First-principles data

Crystal; Space group; System; experimental value; Method; Remark; ΔHf [eV atom⁻¹]
B₂LaRu₂; Fddd, no. 70; -; -; r2SCAN+SOC; doubtful: it includes the strain energy of another functional's geometry; -0.60
O₅SeSn; C2/c, no. 15; -; -; MACE-MPA-0 (machine-learned potential); -; -1.11
HfSSe; Cm, no. 8; -; -; vdW-DF3-opt2; -; -1.56
Ca2Sn2SeS3; I4/mmm; -; -; DFT-PBEsol; -; -1.31
ordered Cs₂Ba₀.₅Sr₀.₅CdAs₂; I4̄2m, no. 121; -; -; PET-OMAD-S+D3(BJ) (machine-learned potential); -; -0.63
BaSe₃W₃; P6₃/m, no. 176; -; -; DFT-r2SCAN; -; -0.72
Ca₃N₃Ta; Cmcm, no. 63; -; -; DFT-PBEsol; -; -1.14
LaPd4Sn2; I4/mcm; -; -; DFT-PBEsol; -; -0.76
PtRhW; Imm2, no. 44; -; -; TM; doubtful: it includes the strain energy of another functional's geometry; -0.29
O₅OsPRu; C2/c, no. 15; -; -; N12; doubtful: it includes the strain energy of another functional's geometry; -1.08
Au₂Pd₃Sn₂; C2/m, no. 12; -; -; MACE-MPA-0 (machine-learned potential); doubtful: it relaxed to a cell whose proportions differ from the given one's by over 8%; -0.34
CaCu₃Ge₄O₁₂; Im3̄, no. 204; -; -; DFT (LDA); doubtful: it includes the strain energy of another functional's geometry; -1.81
PbSnSSe; Pm; -; -; rVV10; -; -0.57
Zn2SiO4-V; Imma; -; Zn2SiO4 (R-3): formation enthalpy -1636.7 kJ/mol (298 K); DFT (LDA); doubtful: it includes the strain energy of another functional's geometry; -2.23
Cl₆HgPdTl₂; C2/m, no. 12; -; -; DFT-r2SCAN; -; -0.92
YWN3; Cmcm; -; -; DFT-HSE06; -; -1.02
PbS₂SeSn₂; Cmc2₁, no. 36; -; -; DFT (LDA); doubtful: it includes the strain energy of another functional's geometry; -0.43
AlAu₂Ca; P6₃/mmc, no. 194; -; -; DFT-PBEsol; -; -0.68
Ba₄Ca₅Sr₄; I4/m, no. 87; -; -; DFT-r2SCAN; -; 0.04
Cs2MgI4; I4/mmm; -; -; DFT-HSE06; -; -1.55
Mo₂NbSe₄Te₂; Cm, no. 8; -; -; rVV10; -; -0.49
GaO₃Sc; C2/c, no. 15; -; -; DFT-HSE06; -; -2.86
SnV₂W₃; Cmmm, no. 65; -; -; PET-MAD-S 1.6 (machine-learned potential); -; 0.21
Ba3Fe2PbO9; P-3m1; -; -; DFT-PBEsol; -; -1.94
ScZr5N6; C2/m; -; -; r2SCAN+D3(BJ); -; -2.09
GeS₂Se₄Sn₂; C2/m, no. 12; -; -; PET-OMat-S+D3(BJ) (machine-learned potential); -; -0.35
CN₂NbZr₂; P3̄m1, no. 164; -; -; DFT-PBEsol; -; -1.37
GaPdSc; Pnma, no. 62; -; -; MACE-MPA-0 (machine-learned potential); -; -0.85
Co₇Cu; R3̄m, no. 166; -; -; OFR2; doubtful: it includes the strain energy of another functional's geometry; 0.05
LaOSe; Cmce, no. 64; -; -; DFT-PBEsol; -; -2.66
Br₂Cl₄LuSc; C2, no. 5; -; -; optB88-vdW; -; -2.57
ordered InSe₀.₇₅S₀.₂₅; Pm, no. 6; nanosheet, thickness 1 layer; -; r2SCAN+D3(BJ); -; -0.63